DFT results

[DFT-PBEsol] Ti2TaRu4Al [P4/mmm], Pd substituting for Ru, 1 in 16: substitution energy E_sub = 0.72 eV
[r2SCAN-L] Zr2In9 [#164], point defect Ta_Zr, sublattice concentration 1/6 (remark: doubtful: it includes the strain energy of another functional's geometry): substitution energy E_sub = 1.96 eV
[DFT-HSE06] hexagonal ZrPt3, point defect Hf_Zr (site 2 of 2), sublattice concentration 1/8: substitution energy E_sub = -0.13 eV
[WC] Ga2Al4N3P3 [Cm], Cd substituting for Ga (4-fold site), 1 in 4 (remark: doubtful: it includes the strain energy of another functional's geometry): substitution energy E_sub = 1.48 eV
[PET-OMAD-S (machine-learned potential)] Ba2AgAu4Sb3 [#21], point defect Pt_Au (site 3 of 3), sublattice concentration 1/12: substitution energy E_sub = -0.38 eV
[DFT-r2SCAN] Ru2Al3 [#139], point defect Pb_Ru, sublattice concentration 1/18: substitution energy E_sub = 3.74 eV
[rev-vdW-DF2] Sr4GeTeI2 [#10], point defect As_Ge, sublattice concentration 1/4 (remark: doubtful: it includes the strain energy of another functional's geometry): substitution energy E_sub = -1.44 eV
[DFT-HSE06] Sr2SnO4 [#138], point defect Si_Sn, sublattice concentration 1/4: substitution energy E_sub = -2.83 eV
[DFT-HSE06] Ta4NbN5 [#8], point defect Hf_Ta (site 3 of 4), sublattice concentration 1/12 (remark: doubtful: it includes the strain energy of another functional's geometry): substitution energy E_sub = 0.13 eV
[PET-MAD-S 1.6 (machine-learned potential)] Sc4PAsSb2 [P2/m], Se substituting for As, 1 in 4: substitution energy E_sub = -0.79 eV
[PET-OMat-S (machine-learned potential)] Ir3Ni [#123], point defect Pt_Ni, sublattice concentration 1/8: substitution energy E_sub = 0.19 eV
[DFT-HSE06] Ti2IrPtCu2Al2 [#115], point defect Si_Al, sublattice concentration 1/8: substitution energy E_sub = 0.35 eV
[MACE-MPA-0 (machine-learned potential)] CsCl-type RuAl, point defect Hf_Al, sublattice concentration 1/16: substitution energy E_sub = -0.25 eV
[optPBE-vdW] In3AlAsSb3 [Amm2], S substituting for As, 1 in 4: substitution energy E_sub = -0.36 eV
[r2SCAN+rVV10] Cu4TiTe4 [#121], point defect P_Te, sublattice concentration 1/16: substitution energy E_sub = 0.58 eV
[PET-OMat-S (machine-learned potential)] Au3Ag12Cu [#123], point defect Pd_Ag (site 1 of 5), sublattice concentration 1/24: substitution energy E_sub = -0.37 eV
[r2SCAN+rVV10] IrCo5 [P-62m], Zn substituting for Co (next to 9 Co and 3 Ir), 1 in 30 (remark: doubtful: it includes the strain energy of another functional's geometry): substitution energy E_sub = 0.04 eV
[N12] LaTaN2O [#42], point defect Si_N (6-fold site), sublattice concentration 1/16 (remark: doubtful: it includes the strain energy of another functional's geometry): substitution energy E_sub = 5.50 eV
[MACE-MPA-0 (machine-learned potential)] In2Al3PAs4 [I-4m2], Si substituting for As (site 1 of 2), 1 in 12: substitution energy E_sub = 1.41 eV
[DFT-PBEsol] Hg2Mo2O7 [#13], vanadium dopant on a Mo site, sublattice concentration 1/8 (remark: doubtful: this method may have relaxed the cell to another structure than the given one): substitution energy E_sub = 0.74 eV
[r2SCAN+SOC] Ag2ClF2 [#70], point defect Te_Cl, sublattice concentration 1/6 (remark: doubtful: it includes the strain energy of another functional's geometry): substitution energy E_sub = 1.00 eV
[r2SCAN+D3(BJ)] Ga5Al3Se4S4 [#156], point defect Sb_S (site 1 of 4), sublattice concentration 1/12: substitution energy E_sub = 3.16 eV
[DFT-r2SCAN] Na2WO4 [I41/amd], Ta substituting for W, 1 in 4 (remark: doubtful: two programs disagree under PBEsol): substitution energy E_sub = 1.03 eV
[SOGGA] Ti5Pd [#65], point defect Ta_Ti (site 2 of 3), sublattice concentration 1/20 (remark: doubtful: it includes the strain energy of another functional's geometry): substitution energy E_sub = 0.23 eV